Calculated properties

MgZn7O8 (space group P3m1), Al on Zn's site, site 3d at 0.83 0.17 0.5, in the growth that favours it most
functional: r2SCAN with HSE06 band edges
remark: further charges may be stable
formation energy with Fermi level at valence band top (charge 0): 0.41 eV

Hg2GeO4 (space group Fddd), V on Ge's site, in equilibrium with the phases into which the crystal would decompose
functional: r2SCAN+rVV10 with HSE06 band edges
formation energy with Fermi level at valence band top (charge 0): 0.38 eV

VSr₂N₃ (space group C2/c), interstitial vanadium, at the chemical potential limit most favorable to the defect
functional: r2SCAN with HSE06 band edges
formation energy with Fermi level at valence band top (charge +2): 0.14 eV

β-tantalum oxide nitride (space group P2₁/c), interstitial Ta, at the chemical potential limit most favorable to the defect
functional: r2SCAN with HSE06 band edges
remark: further charges may be stable
formation energy with Fermi level at valence band top (charge +3): -2.13 eV
formation energy with Fermi level at valence band top (charge +2): 0.01 eV

A-type yttrium sesquioxide (space group P3̄m1), Hf-on-Y substitution, at the chemical potential limit most favorable to the defect
functional: r2SCAN with HSE06 band edges
formation energy with Fermi level at valence band top (charge +1): -3.50 eV
formation energy with Fermi level at valence band top (charge -1): 6.95 eV

Y₂Ba₂O₅ (space group C2/m), interstitial Ba, at the chemical potential limit most favorable to the defect
functional: r2SCAN with HSE06 band edges
remark: further charges may be stable
formation energy with Fermi level at valence band top (charge +2): -3.14 eV

SrGeTeO₆ (space group P312), Te antisite on the Ge site, at the chemical potential limit most favorable to the defect
functional: r2SCAN with HSE06 band edges
remark: further charges may be stable
formation energy with Fermi level at valence band top (charge +2): -4.67 eV
formation energy with Fermi level at valence band top (charge +1): -1.46 eV
formation energy with Fermi level at valence band top (charge 0): 1.73 eV

Zr₃Ca₂O₈ (space group C2/m), vanadium-on-Zr substitution, 4h site at (0, 0.26, 0.5), under the most favorable growth conditions for the defect
functional: r2SCAN with HSE06 band edges
formation energy with Fermi level at valence band top (charge +1): -2.57 eV
formation energy with Fermi level at valence band top (charge 0): 0.31 eV
formation energy with Fermi level at valence band top (charge -1): 4.00 eV
formation energy with Fermi level at valence band top (charge -2): 8.67 eV

zinc-blende GeSi (space group F4̄3m), La-on-Ge substitution, at the chemical potential limit most favorable to the defect
functional: r2SCAN with HSE06 band edges
formation energy with Fermi level at valence band top (charge +1): 4.36 eV
formation energy with Fermi level at valence band top (charge 0): 4.65 eV

Ti₂ZrPb₃O₉ (space group Cm), Ti antisite on the Zr site, at the chemical potential limit most favorable to the defect
functional: r2SCAN with HSE06 band edges
remark: Its formation energy is below zero at every Fermi level, so either the crystal takes up this defect in bulk, or a competing phase that would limit it isn't listed
formation energy with Fermi level at valence band top (charge 0): -0.19 eV

Al2O3 (space group Pbcn), N on O's site, site 8d at 0.15 0.39 0.4, in the growth that favours it most
functional: r2SCAN with HSE06 band edges
formation energy with Fermi level at valence band top (charge +2): 0.53 eV

CuMgVO4 (space group Cmcm), V on Mg's site, in the growth that favours it most
functional: r2SCAN with HSE06 band edges
remark: further charges may be stable
formation energy with Fermi level at valence band top (charge +3): -0.40 eV
formation energy with Fermi level at valence band top (charge +2): -0.61 eV
formation energy with Fermi level at valence band top (charge +1): -0.09 eV
formation energy with Fermi level at valence band top (charge 0): 1.34 eV
formation energy with Fermi level at valence band top (charge -1): 4.07 eV

AlSr₂BaO₄F (space group I4/mcm), La-on-Ba substitution, at the chemical potential limit most favorable to the defect
functional: r2SCAN with HSE06 band edges
remark: further charges may be stable
formation energy with Fermi level at valence band top (charge +1): -3.31 eV

rock-salt CaSe (space group Fm-3m), Mn on Ca's site, in the growth that favours it most
functional: r2SCAN+rVV10 with HSE06 band edges
formation energy with Fermi level at valence band top (charge +2): 0.41 eV
formation energy with Fermi level at valence band top (charge +1): 0.22 eV
formation energy with Fermi level at valence band top (charge 0): 0.43 eV

orthorhombic yttrium tungstate, W antisite on the Y site, at the chemical potential limit most favorable to the defect
functional: r2SCAN with HSE06 band edges
remark: further charges may be stable
formation energy with Fermi level at valence band top (charge +3): -6.58 eV
formation energy with Fermi level at valence band top (charge +2): -4.54 eV
formation energy with Fermi level at valence band top (charge +1): -1.50 eV
formation energy with Fermi level at valence band top (charge 0): 2.45 eV

CdCu₂GeTe₂Se₂ (space group Fmm2), Mn-on-Cu substitution, at the chemical potential limit most favorable to the defect
functional: r2SCAN+rVV10 with HSE06 band edges
remark: further charges may be stable
formation energy with Fermi level at valence band top (charge +1): 0.30 eV

IGZO (ZnInGaO₄) (space group R3m), Bi-on-Ga substitution, at the chemical potential limit most favorable to the defect
functional: r2SCAN with HSE06 band edges
remark: further charges may be stable
formation energy with Fermi level at valence band top (charge +2): -1.12 eV
formation energy with Fermi level at valence band top (charge +1): 0.02 eV

Sn₃Ba₂O₈ (space group C2/m), Nd-on-Ba substitution, at the chemical potential limit most favorable to the defect
functional: r2SCAN with HSE06 band edges
remark: further charges may be stable
formation energy with Fermi level at valence band top (charge +1): -2.36 eV

ilmenite magnesium titanium trioxide, Ti antisite on the Mg site, at the chemical potential limit most favorable to the defect
functional: r2SCAN with HSE06 band edges
remark: further charges may be stable
formation energy with Fermi level at valence band top (charge 0): 0.39 eV

Zn4B6O13 (space group I-43m), C on O's site, site 2a at 0 0 0, in the growth that favours it most
functional: r2SCAN with HSE06 band edges
formation energy with Fermi level at valence band top (charge +3): -0.86 eV

WY₆O₁₂ (space group R3̄), Cr-on-W substitution, at the chemical potential limit most favorable to the defect
functional: r2SCAN with HSE06 band edges
remark: further charges may be stable
formation energy with Fermi level at valence band top (charge +1): 0.93 eV
formation energy with Fermi level at valence band top (charge 0): 2.06 eV
formation energy with Fermi level at valence band top (charge -1): 3.69 eV
formation energy with Fermi level at valence band top (charge -2): 5.79 eV
formation energy with Fermi level at valence band top (charge -3): 8.61 eV

Li7NbO6 (space group R3), Ti on Nb's site, in the growth that favours it most
functional: r2SCAN with HSE06 band edges
remark: The perfect crystal gains by a distortion that a defect or a carrier set off in another calculation, so it is probably unstable at 0 K, and these numbers are for the undistorted form
formation energy with Fermi level at valence band top (charge 0): 0.93 eV
formation energy with Fermi level at valence band top (charge -1): 2.71 eV

double perovskite barium magnesium tungstate, N-on-O substitution, at the chemical potential limit most favorable to the defect
functional: r2SCAN with HSE06 band edges
formation energy with Fermi level at valence band top (charge +3): -1.07 eV
formation energy with Fermi level at valence band top (charge +2): -0.61 eV

AlInN₂ (space group Pmc2₁), interstitial N, host decomposition products as atomic reservoirs
functional: r2SCAN with HSE06 band edges
remark: further charges may be stable
formation energy with Fermi level at valence band top (charge +3): 1.08 eV

VTaO₅ (space group P2₁/c), Si-on-vanadium substitution, Wyckoff site 4e at 0.15, 0.74, 0.56, growth conditions giving the lowest defect formation energy
functional: r2SCAN with HSE06 band edges
remark: further charges may be stable
formation energy with Fermi level at valence band top (charge 0): 1.81 eV
formation energy with Fermi level at valence band top (charge -1): 2.77 eV

SnHfO₄ (space group Cmmm), Al-on-Hf substitution, at the chemical potential limit most favorable to the defect
functional: r2SCAN with HSE06 band edges
remark: further charges may be stable
formation energy with Fermi level at valence band top (charge 0): 2.10 eV
formation energy with Fermi level at valence band top (charge -1): 3.19 eV

ZrLu₂O₅ (space group Cmcm), Hf-on-Lu substitution, at the chemical potential limit most favorable to the defect
functional: r2SCAN with HSE06 band edges
formation energy with Fermi level at valence band top (charge 0): 0.91 eV

AlInAg₂O₄ (space group P3̄m1), In antisite on the Al site, host decomposition products as atomic reservoirs
functional: r2SCAN with HSE06 band edges
remark: Its formation energy is below zero at every Fermi level, so either the crystal takes up this defect in bulk, or a competing phase that would limit it isn't listed
formation energy with Fermi level at valence band top (charge 0): -0.81 eV

zirconium(IV) oxide (ZrO₂) (space group P4₂/nmc), C-on-O substitution, at the chemical potential limit most favorable to the defect
functional: r2SCAN with HSE06 band edges
formation energy with Fermi level at valence band top (charge +1): 0.53 eV

Nb₉O₂₅P (space group I4̄), Ta-on-Nb substitution, Wyckoff site 2a, (x, y, z) = (0, 0, 0), atomic chemical potentials minimizing the defect formation energy
functional: r2SCAN with HSE06 band edges
remark: By its imaginary polar vibration the perfect crystal would distort at 0 K, and these numbers are for the undistorted form
formation energy with Fermi level at valence band top (charge 0): -0.10 eV

hafnium zirconate (HfZrO₄) (space group P2₁), Zr antisite on the Hf site, at the chemical potential limit most favorable to the defect
functional: r2SCAN with HSE06 band edges
remark: further charges may be stable
formation energy with Fermi level at valence band top (charge 0): -0.01 eV

NbGaSr₂O₆ (space group I4/m), Ga antisite on the Sr site, at the chemical potential limit most favorable to the defect
functional: r2SCAN with HSE06 band edges
formation energy with Fermi level at valence band top (charge +1): -0.61 eV